| crystal | symmetry | case | theory | remark | result |
|---|---|---|---|---|---|
| diamond cubic Si | Fd-3m | vacancy of Si next to a vacancy of Si, charge +1, spin 1/2, about C2h symmetry, nucleus: Si with 3 Si at 2.33 to 2.34 Å, with the most spin, mean of 2 alike | HSE06 | the ground state is unsure; not the lowest state that a search found | net spin on the atom (in its Voronoi cell) 0.349 electrons; net s spin on the atom (in its PAW sphere) 0.022 electrons; net p spin on the atom (in its PAW sphere) 0.113 electrons; net d spin on the atom (in its PAW sphere) -0.001 electrons |
| gaseous Ru(EtCp)Me(CO)⁺ | - | cation of: carbonyl(ethylcyclopentadienyl)(methyl)ruthenium | ωB97M-V//ωB97X-D3(BJ) | - | ground-state spin multiplicity 2 |
| a-HfO$_{2}$/a-In$_{3}$GaZn$_{2}$O$_{8}$ interface with a nearby oxygen vacancy | - | 1.4 Å into the amorphous HfO2 from interface 2, total charge 0, reaction: the O vacancy + H2 → 2 H on its cations | HISS + transition-state theory with a kT/h prefactor | one path at one site in one model; not checked against measurements | log10 of the zero-point-corrected forward rate per second (at 125 °C) 10.4; log10 of the zero-point-corrected forward rate per second (at 400 °C) 11.6; log10 of the zero-point-corrected reverse rate per second (at 125 °C) -5.8; log10 of the zero-point-corrected reverse rate per second (at 400 °C) 2.1 |
| methylated amorphous SiO$_{2}$ with 2.8 Si-CH$_{3}$/nm² and 1.4 OH/nm² (model of SiOCH) | - | reaction [C2H3O2]* + Ru(EtCp)(NC4H4) → EtCp* + [C2H3O2]Ru(NC4H4) (Ru(EtCp)(NC4H4) = (ethylcyclopentadienyl)(pyrrolyl)ruthenium) at a full inhibitor layer of acetic acid (bound by AcOH + OH* → C2H3O2* + H2O; 0.7 per nm²), at a gas pressure of 10 Pa, in a 1.45 nm² simulation cell | transition-state theory on HSE06-D3(BJ)//r2SCAN+rVV10 | not checked against measurements; a higher saddle may lie on the way; from a constrained structure, not a true saddle; one patch of a glass that a learned potential made; the by-product is still bonded; the constraint may raise the top; the slab may have a lower form; with estimated vibrations | log10 of the net rate per site in s⁻¹, ignoring competing reactions (150 °C) -41.7; log10 of the net rate per site in s⁻¹, ignoring competing reactions (250 °C) -34.1; log10 of the net rate per site in s⁻¹, ignoring competing reactions (350 °C) -29.0 |
| neutral Mo atom interacting with a neutral Cs atom in vacuum | - | lowest state found, impact parameter b = 0, vs. E$_{cm}$ | scalar-relativistic MP2 | not checked against measurements | distance of closest approach (at 30 eV) 1.557 Å; distance of closest approach (at 100 eV) 1.256 Å; distance of closest approach (at 300 eV) 0.981 Å; distance of closest approach (at 1000 eV) 0.714 Å; distance of closest approach (at 3000 eV) 0.513 Å |
| aqueous conversion of [Ag(C2H8N2)(H2O)2]⁺ (roughly tetrahedral, singlet, ligand bound by 2 amine N) to [Ag(C2H8N2)(H2O)]⁺ (trigonal planar, singlet, ligand bound by 2 amine N) | - | balanced by liquid water; ligand, in any protonation state: ethylenediamine | ωB97M-V/SMD//B3LYP-D4 with no outer waters | not checked against measurements | standard Gibbs energy change at 25 °C -7.2 kJ/mol |
| slab model of the tetragonal Hf$_{0.5}$Zr$_{0.5}$O$_{2}$ (100) surface (P42/nmc, free-standing, 8 cation layers) | - | cations ordered in alternating Hf and Zr planes, 1 H$_{2}$O added to each face of the 37 Å² surface cell, Miller indices for a 3.6 × 3.6 × 5.2 Å cell | r2SCAN+rVV10 | not checked against measurements; it may have no barrier to the lower form; sensitive to the arrangement of H; only metastable | spacing between cation layers 7 and 8 (counted from the face with the higher vacuum level) 1.459 Å |
| neutral Cl atom interacting with a neutral Ag atom in vacuum | - | lowest state found, impact parameter b = 0, vs. E$_{cm}$ | scalar-relativistic ωB97M-V | not checked against measurements | distance of closest approach (at 1000 eV) 0.567 Å; distance of closest approach (at 3000 eV) 0.3861 Å |
| the gas-phase dissociative electron attachment e⁻ + GaMe → Ga + CH3⁻ | - | - | PBE0-D3(BJ)//ωB97X-D3(BJ) | not checked against measurements | thermochemical threshold energy at 0 K 2.68 eV |
| 2H-WS2 (P63/mmc) with Nb on 12.5% of the W sites (2.3×10²¹ cm⁻³) | - | bulk layered crystal, periodic array of neutral dopants, at the undoped r2SCAN+rVV10 lattice, no spin-orbit coupling | LAK on r2SCAN+rVV10 geometries | the same calculation in HSE06 missed its lab check | optical effective mass (undoped host with as many holes in rigid bands) 0.848 m_e; unscreened plasma energy (undoped host with as many holes in rigid bands) 1.93 eV |
| substitutional B on the Si sublattice at the Σ5 (210)/[001] STGB in fluorite NiSi$_{2}$ | - | solute coverage of one atom per 1.30 nm² | RPBE | not checked against measurements; the solute relaxes over 1 Å off that site | segregation energy from a substitutional site in bulk NiSi2 (negative if bound) (most stable site) -1.10 eV |
| CoSi | P213 | (210) surface, outer planes as cut: CoSi/CoSi/CoSi/Si at depths of 0.0/1.4/1.6/1.7 Å | RPBE//rev-vdW-DF2 | not checked against measurements | surface energy 2.42 J/m2 |